DFT results

When a copper interstitial defect in BiSbTe3 in P2/m (alloy with ordered site occupancies) is calculated with r²SCAN+rVV10, the Bader charge of the Cu atom (defect charge +1) is 0.20 e. We ran DFT (r2SCAN) on a copper interstitial defect in antiferroelectric O3PbZr and found that its Bader charge of the Cu atom (defect charge +3) is 1.18 e, its Bader charge of the Cu atom (defect charge +2) is 1.00 e, its Bader charge of the Cu atom (defect charge +1) is 0.58 e and its Bader charge of the Cu atom (defect charge -1) is 0.33 e. We ran r²SCAN+rVV10 on a top Cu atom (originally bonded to 4 Cl) carrying 2 Me2amd (the surface has 2 Cl fewer; Me2amd = N,N'-dimethylacetamidinate) on (001) surface of CuCl2 (1.67 nm² slab cell) (remark: a lower magnetic state may exist; a state is an ion pair, not a neutral adsorbed molecule; a state may be metastable; an electron also moves, which the equation doesn't show; its electronic state is in doubt) and found that its Bader charge of the Cu atom is 1.11 e, its total Bader charge of the ligands is -0.22 e, its outward displacement of the Cu atom is 4.27 Å and its number of the Cu atom's remaining bonds to the surface is 0. We ran r²SCAN+rVV10 on a top Cu atom (originally bonded to 3 Cl) carrying 1 OH (the surface has 1 Cl fewer) on (110) surface of CuCl (1.60 nm² slab cell) (remark: the whole slab distorted, so it may not be the real surface) and found that its Bader charge of the Cu atom is 0.63 e, its total Bader charge of the ligands is -0.60 e, its outward displacement of the Cu atom is -0.38 Å, its length of the Cu atom's shortest bond to the surface is 2.14 Å and its number of the Cu atom's remaining bonds to the surface is 2.